baddeleyite (zirconium dioxide), defect pair of Zr-site Ta and an O monovacancy, O site (4 × Zr, 2.15–2.27 Å), q = -1 by r2SCAN (remark: the vacancy's electrons may be shared out unevenly) => Bader charge of one O atom 3.8 Å from the defect center -1.31 e, Bader charge of one Zr atom 3.9 Å from the defect center 2.64 e, Bader charge of one Zr atom 4.3 Å from the defect center 2.63 e, Bader charge of one O atom 4.3 Å from the defect center -1.31 e, Bader charge of one Zr atom 4.4 Å from the defect center 2.64 e, Bader charge of one Zr atom 4.9 Å from the defect center 2.65 e
hydroxylated monoclinic HfO2(-111), with 2.3 terminal OH and 2.3 bridging OH per nm², surface O atom (bonded to 3 Hf, and to Zr of the adsorbate; 1.2 Å below the adsorbate-free surface's top heavy atom) beside the adsorbed product of the step O-Zr(NMe2)3* + H2O → O-Zr(NMe2)2(OH)* + HNMe2 (earlier: Zr(NMe2)4 binds at O-H and loses NMe2 as HNMe2), coverage 0.76 per nm² by r2SCAN on r2SCAN+rVV10 geometries (remark: the product may have lower forms) => Q_Bader of O (ground state) -1.37 e, atoms-in-molecules (AIM) charge on O with the core vacancy present and its charge counted -0.84 e
alpha-quartz silica (P3₂21, trigonal), defect pair of Si-site Hf and a Na interstitial defect, in the q = +1 charge state by r2SCAN => Bader charge of one O atom 1.3 Å from the defect center -1.48 e, Bader charge of one O atom 2.2 Å from the defect center -1.44 e, Bader charge of one O atom 2.4 Å from the defect center -1.64 e, Bader charge of one Si atom 2.6 Å from the defect center 3.25 e, Bader charge of one O atom 2.6 Å from the defect center -1.64 e, Bader charge of one O atom 2.7 Å from the defect center -1.44 e
hexagonal lanthana (P3̄m1, trigonal), defect pair of La-site Al and La-site Zr, charge -1, atom: O with 1 Al at 1.77 Å, 1 Zr at 2.38 Å and 2 La at 2.48 to 2.49 Å, 1.8 Å from the defect by r2SCAN => QTAIM atomic charge of O in the ground state -1.53 e, defect-induced change in the Bader charge on oxygen -0.17 e